DFT results

| Formula | Space group | Case | Functional | Remark | Result |
|---|---|---|---|---|---|
| Zr5Ti2N7 | I4/mmm | Ta substituting for Zr (site 2 of 3), 10% Ta | PBEsol | - | electronic density of states near the Fermi level (within about 0.4 eV) 0.391 states/eV per atom |
| Sc3Te4 | No. 55 | - | HSE12 | - | electronic density of states near the Fermi level (within about 0.4 eV) 0.239 states/eV per atom |
| Fe2Zr3Si4 | No. 12 | Ti substitutional on Zr (Ti_Zr) (13-fold site), substitution level 1/9 | PBEsol | - | substitution energy 0.35 eV |
| Pd2TeSe6 | No. 162 | Ni substitutional on Pd (Ni_Pd), substitution level 1/6 | r2SCAN | - | electronic density of states near the Fermi level (within about 0.4 eV) 0.476 states/eV per atom |
| W5Si3 (pentatungsten trisilicide) | No. 15 | Hf substitutional on W (Hf_W) (15-fold site), substitution level 1/20 | HISS | - | electronic density of states near the Fermi level (within about 0.4 eV) 0.349 states/eV per atom |
| Au4Al3 | I4/mmm | (110) surface, 9.8 Å film | HSE06 | doubtful: it includes the strain energy of another functional's geometry | γ_surf 0.70 J m-2 |
| Ga2Te5 (digallium pentatelluride) | No. 87 | Nb substitutional on Ga (Nb_Ga), dopant: Nb, 12.5% | PBEsol+DMFT | - | largest local d moment surviving at long times in the paramagnet 1.769 μ_B; largest equal-time local magnetic moment of any d shell 2.272 μ_B |
| AgCd2GaS4 | No. 121 | - | PET-OMAD-S (machine-learned potential) | - | formation energy per atom -0.58 eV per atom |